Calculated properties

Crystal	Symmetry	Case	Theory	Remark	Energy of substitution [eV]
Hf3Sn2S5Se5	P3m1	Cr substituting for Sn (site 2 of 2), 1 in 6	PET-OMat-S (machine-learned potential)	doubtful: it includes the strain energy of another functional's geometry	-0.24
BaGaGe	P6_3/mmc, no. 194	strontium replacing barium (site 2 of 2), 1 out of 12	PET-MAD-S 1.6 (machine-learned potential)	-	0.18
cubic InP	F-43m, no. 216	palladium replacing indium, 1 out of 16	PBEsol	-	1.52
Cu2HgSiS4	Pmn21	Mo substituting for Si, 1 in 4	PBEsol	-	1.64
ilmenite CdSnO3	R-3	V substituting for Sn, 1 in 8	r2SCAN+D3(BJ)	-	-1.75
Pb3O4	Pbam	Cu substituting for Pb (site 2 of 2), 1 in 12	r2SCAN+rVV10	-	1.81
Ba2LaNbO6	C2/m, no. 12	indium replacing niobium, 1 out of 4	optB88-vdW	doubtful: it includes the strain energy of another functional's geometry	7.98
NbMo7	R-3m, no. 166	zirconium replacing niobium, 1 out of 4	r2SCAN	-	0.30
gamma'-MoC	P6_3/mmc, no. 194	titanium replacing molybdenum (site 1 of 2), 1 out of 16	SevenNet-l3i5 (machine-learned potential)	-	-0.57
PdSeO3	-	phosphorus replacing oxygen (3-fold site) in a sheet, 1 out of 18	MS1	doubtful: it includes the strain energy of another functional's geometry	0.85
Pt3Ag	P-6m2, no. 187	gold replacing silver, 1 out of 9	rev-vdW-DF2	doubtful: it includes the strain energy of another functional's geometry	0.04
PtCu3	Pm-3m, no. 221	silicon replacing platinum, 1 out of 8	N12	-	-0.30
Ru4Rh5	I4/mmm	Pd substituting for Rh (next to 8 Rh and 4 Ru), 1 in 15	HSE06	-	0.19
anticotunnite Li2O	-	cadmium replacing lithium (3-fold site), 1 out of 32	r2SCAN	-	4.96
TiSi2C3	Imm2, no. 44	aluminum replacing silicon, 1 out of 10	PBEsol	doubtful: the cell isn't fully relaxed	1.58
Ba2PtCu	R3m, no. 160	potassium replacing barium (site 1 of 2), 1 out of 14	PBEsol	-	0.92